[r2SCAN+rVV10 in VASP] isolated Ru adatom on Cu(111) with 25% Mg in the top layer (remark: not checked against measurements; functionals disagree on its spin; the added element's arrangement is assumed): hopping barrier along the easiest diffusion direction = 0.935 eV